First-principles data

An I-on-O substitution in amorphous Hf12.5Al25O62.5 (mean of the individual site values) was studied in DFT-HSE06 (remark: this method missed its lab check; a learned potential made the glass; only 2 of 6 sites gave a value), where its vertical charge transition level above the VBM, charge 0 to -1 equals 5.92 eV and its energy separation from the vertical 0 → -1 level up to the conduction band edge equals -0.23 eV.
A Br-on-N substitution in amorphous Si40N40O20 (mean of the individual site values) was studied in DFT-HSE06 (remark: this method missed its lab check in oxides; a learned potential made the glass; only 3 of 6 sites gave a value), where its vertical charge transition level above the VBM, charge -1 to 0 equals 1.96 eV and its energy separation from the vertical -1 → 0 level up to the conduction band edge equals 2.74 eV.
An Ag-on-Ge substitution in amorphous Ge33.33O66.67 (mean of the individual site values) was studied in DFT-HSE06 (remark: this method missed its lab check; a learned potential made the glass), where its vertical charge transition level above the VBM, charge -2 to -1 equals 2.50 eV and its energy separation from the vertical -2 → -1 level up to the conduction band edge equals 2.72 eV.
Within DFT-HSE06, a F-on-O substitution in amorphous Si33.33O66.67 (mean of the individual site values) (remark: this method missed its lab check; a learned potential made the glass; HSE06 spreads holes too much in silica; only 3 of 6 sites gave a value) is found to have a vertical charge transition level above the VBM, charge +1 to 0 of 7.28 eV and an energy separation from the vertical +1 → 0 level up to the conduction band edge of 0.21 eV.
Within DFT-HSE06, a Ga-on-La substitution in amorphous La40O60 (mean of the individual site values) (remark: this method missed its lab check; a learned potential made the glass) is found to have a vertical charge transition level above the VBM, charge -1 to 0 of 1.81 eV, an energy separation from the vertical -1 → 0 level up to the conduction band edge of 2.95 eV, a vertical charge transition level above the VBM, charge -1 to -2 of 4.38 eV, an energy separation from the vertical -1 → -2 level up to the conduction band edge of 0.39 eV, a vertical charge transition level above the VBM, charge -2 to -1 of 1.36 eV and an energy separation from the vertical -2 → -1 level up to the conduction band edge of 3.41 eV.
Within DFT-HSE06, a N vacancy defect in amorphous Al50N50 (mean of the individual site values) (remark: this method missed its lab check in oxides; a learned potential made the glass) is found to have a vertical charge transition level above the VBM, charge +3 to +2 of 2.46 eV, an energy separation from the vertical +3 → +2 level up to the conduction band edge of 1.10 eV, a vertical charge transition level above the VBM, charge +2 to +1 of 2.33 eV, an energy separation from the vertical +2 → +1 level up to the conduction band edge of 1.18 eV, a vertical charge transition level above the VBM, charge 0 to +1 of 1.96 eV and an energy separation from the vertical 0 → +1 level up to the conduction band edge of 1.56 eV.
A N-on-O substitution in amorphous Hf16.67Si16.67O66.67 (mean of the individual site values) was studied in DFT-HSE06 (remark: this method missed its lab check; a learned potential made the glass; only 2 of 6 sites gave a value), where its vertical charge transition level above the VBM, charge +1 to 0 equals 2.38 eV and its energy separation from the vertical +1 → 0 level up to the conduction band edge equals 3.59 eV.
A Sn-on-Si substitution in amorphous La18.18Si18.18O63.64 (mean of the individual site values) was studied in DFT-HSE06 (remark: this method missed its lab check; a learned potential made the glass; only 3 of 6 sites gave a value), where its vertical charge transition level above the VBM, charge +1 to 0 equals 2.89 eV and its energy separation from the vertical +1 → 0 level up to the conduction band edge equals 2.97 eV.